DFT results

r2SCAN gives VMgCuCaSe4 (space group P2_1/m) an atomic volume of 22.2 Å3/atom.

r2SCAN+rVV10 gives Zn2C (zinc carbide) (space group Pn-3m) an atomic volume of 14.5 Å3/atom.

r2SCAN predicts that Pd3Sn4 (space group Ibam) (no spin) has an atomic volume of 20.4 Å3/atom.

r2SCAN predicts that Ca2CuSn2As (calcium copper tin arsenide) (space group R3m) has an atomic volume of 25.1 Å3/atom.